Q: What does r²SCAN give for PbSe₂Zn [I4̄2d]?
A: The harmonic average of the effective mass of holes over crystal directions is 0.836 m_0.

Task: estimate the non-SCC DFTB+LJ (tight binding) result for C₄₆H₅₄Si₂ [P1̄] (at p = 2 GPa) (remark: doubtful).
Answer: harmonic average of the effective mass of holes over crystal directions 4.141 m_0

Q: What does r²SCAN give for Al3GaP4S12Se4 [P1] (-1% biaxial strain in the (001) plane)?
A: The harmonic average of the effective mass of holes over crystal directions is 0.934 m_0, the E(ε) − E(0) is 0.912 meV per atom and the mean in-plane normal stress in the tension-positive convention is -0.556 GPa.

Task: estimate the HSE result for MgC₂ (magnesium dicarbide) [P4₂/mnm] (+3% biaxial strain in (100), no Poisson relaxation) (remark: doubtful).
Answer: harmonic average of the effective mass of holes over crystal directions 1.345 m_0

Q: What does r²SCAN give for Zn4S2SeTe [Pm] (-2.4% biaxial strain in the (001) plane, other dimensions held)?
A: The harmonic average of the effective mass of holes over crystal directions is 0.335 m_0, the E(ε) − E(0) is 13.21 meV per atom and the mean in-plane normal stress in the tension-positive convention is -4.123 GPa.

Task: estimate the r2SCAN+rVV10 result for C₁₀H₄N₂S₂ [P2₁/c] (+3% biaxial strain in (010), no Poisson relaxation).
Answer: harmonic average of the effective mass of holes over crystal directions 2.892 m_0

Task: estimate the rev-vdW-DF2 result for Hf₂S₄Se₂Sn [P3m1].
Answer: harmonic average of the effective mass of holes over crystal directions 0.316 m_0

Task: estimate the TM result for Cu₂NaS₄V [P4̄2m] (remark: doubtful).
Answer: harmonic average of the effective mass of holes over crystal directions 0.840 m_0

Q: What does LDA give for As₄Sn₃ [P4̄3m] (at p = 3 GPa)?
A: The harmonic average of the effective mass of holes over crystal directions is 0.315 m_0.

Q: What does GGA-PBEsol give for Cl₄CsH₂Rb [I422] (at p = 0.5 GPa)?
A: The harmonic average of the effective mass of holes over crystal directions is 1.246 m_0.

Q: What does GGA-PBEsol give for As₃In₅S₃ [Pmm2] (remark: doubtful: the gap is so narrow that the bands may be inverted)?
A: The harmonic average of the effective mass of holes over crystal directions is 0.094 m_0.

Task: estimate the HSE result for Au₂CdSe₂SiTe₂ [Fmm2] (remark: doubtful).
Answer: harmonic average of the effective mass of holes over crystal directions 0.113 m_0